According to PBEsol, Mg4CuTl5 (P4/m) has an average volume per atom of 23.2 Å³ per atom.